compound & space group & case & functional & atomic volume [Å3/atom] \\
\hline
Bi2Sr2MgCu2O8 & I4/mmm & at 3 GPa & PBE+D3 & 13.7 \\